Within mBEEF, Ni replacing Co in C2 Co2 Sr1 (I4/mmm) (on 1 of 10 sublattice sites) (remark: doubtful: it includes the strain energy of another functional's geometry) is found to have a substitutional energy of 0.46 eV.
Within r2SCAN, In replacing Mg in Mg1 O3 V1 (Cmcm) (on 1 of 6 sublattice sites) (remark: doubtful) is found to have a calculated largest E_g near the Fermi energy of 2.008 eV.
Within mTASK, Al1 Ba1 H1 Sn1 (11-20) (P3m1) (11.4 Å thick) is found to have an IP of 3.59 eV.
A neutral Ga-on-Cu antisite defect in Ca1 Cu2 Ga3 (P6/mmm) (36-atom supercell) was studied in r2SCAN, where its DOS near E_F (about ±0.4 eV) equals 0.235 states/eV per atom.
Within r2SCAN, Mg substituting for Ru (site 2 of 2) in 9R-BaRuO3 (R-3m) (1 in 6) (remark: doubtful: the average over energy may be far from the value at the Fermi level itself, and can even change the other way) is found to have a DOS near E_F (about ±0.4 eV) of 0.587 states/eV per atom.
Within r2SCAN, Ga replacing Sn in In3 Sn1 (P4/mmm) (on 1 of 8 sublattice sites) (remark: doubtful) is found to have a substitutional energy of -0.03 eV.
Within BEEF-vdW, a neutral vacancy on the Sn sublattice in ordered V3Sn0.5Ge0.5 (Pm-3) (32-atom supercell) is found to have a DOS near E_F (about ±0.4 eV) of 1.445 states/eV per atom.
Within PBEsol+DMFT, high-pressure δ-vanadium(V) oxide is found to have a largest persistent d-electron local moment in the paramagnet of 0.000 μ_B and a max. instantaneous d moment of 1.462 μ_B.
Within r2SCAN, the (10-10) surface of Bi (P63/mmc) (9.3 Å film) (remark: doubtful) is found to have a DOS near E_F (about ±0.2 eV) of 0.225 states/eV per atom.
In6 Ni3 Pd1 (11-20) (P3m1) (6.6 Å thick) was studied in r2SCAN, where its average nearest-neighbor distance ⟨d_NN⟩ equals 2.617 angstrom, its separation of the film's two opposite outermost atomic planes equals 4.745 angstrom and its closest atom–atom distance equals 2.537 angstrom.
Within HSE06, Al3 In1 N6 Sc2 (P-3m1) is found to have a calculated largest E_g near the Fermi energy of 2.385 eV and a calculated HOMO-LUMO gap of 2.385 eV.
Sb substituting for Si (5-fold site) in CaCu4Si3 (P4/mmm) (1 in 12) was studied in r2SCAN, where its lattice parameter along the a axis equals 4.048 angstrom, its c lattice constant equals 7.583 angstrom, its doped-site bond distance d_avg, averaged over the 5 nearest neighbours equals 2.622 angstrom and its change in cell volume per atom equals 2.572 %.